{"formula": "NaBiCl4", "case": "nanosheet", "xc": "RPBE+D3", "directional harmonic mean hole mass ⟨1/m_h*⟩⁻¹ [m₀]": 2.412}
{"formula": "Ga5AlP5As", "sg": "Cm", "case": "+1% biaxial strain parallel to (001)", "xc": "vdW-DF2", "directional harmonic mean hole mass ⟨1/m_h*⟩⁻¹ [m₀]": 0.236}
{"formula": "In6AlBN8", "sg": "P-42m", "xc": "DFT (LDA)", "remark": "doubtful: the gap is so narrow that the bands may be inverted", "directional harmonic mean hole mass ⟨1/m_h*⟩⁻¹ [m₀]": 1.124}
{"formula": "KLiTe", "sg": "P4/nmm", "case": "+3% (001) biaxial strain, out-of-plane dimension fixed", "xc": "rev-vdW-DF2", "remark": "doubtful", "directional harmonic mean hole mass ⟨1/m_h*⟩⁻¹ [m₀]": 0.531}
{"formula": "ordered InSe0.5S0.5", "sg": "P-6m2", "xc": "r2SCAN+rVV10", "directional harmonic mean hole mass ⟨1/m_h*⟩⁻¹ [m₀]": 0.282}
{"formula": "ordered Mg0.4Zn0.6O", "sg": "I-4m2", "xc": "DFT (LDA)", "directional harmonic mean hole mass ⟨1/m_h*⟩⁻¹ [m₀]": 0.833}
{"formula": "GeSi3", "sg": "Cm", "xc": "DFT-PBEsol", "directional harmonic mean hole mass ⟨1/m_h*⟩⁻¹ [m₀]": 0.184}
{"formula": "NaLiTa2O6", "sg": "R3", "xc": "DFT-PBE", "directional harmonic mean hole mass ⟨1/m_h*⟩⁻¹ [m₀]": 2.671}